DFT results

Crystal	Case	Theory	Remark	Result
short-circuited CoSi2/o-Hf0.5Zr0.5O2/CoSi2 heterostructure (polar Pca2_1 phase, Si-terminated electrodes, all layers (001)-oriented)	8 cation planes thick, ordered alloy, fluorite-type CoSi2 strained to fit the film, abrupt single-domain model, polarization counted from cubic fluorite, with 1/2 O added and 1/2 H added for each outermost cation at its top interface, polarized away from the top interface	RPBE on r2SCAN+rVV10 geometries	not checked against measurements; the electrode is strained by up to 5.1%; an electrode reconstructed	out-of-plane electric field in the film (negative when opposite to the polarization) -4.1 MV/cm
α-cristobalite SiO2(101) with 4.9 single silanols per nm²	band of the C-C stretch of CH bonded to two C and Ru (the lower in wavenumber of 2 such; one mode per cell) at the reacting site after the step O-H* + RuCp2 → O-Ru(C5H5)* + CpH, 1.6 nm² cell	r2SCAN+rVV10	not checked against measurements; the product may have lower forms	IR band intensity per simulation cell (electric field along the surface normal) 5.2 km/mol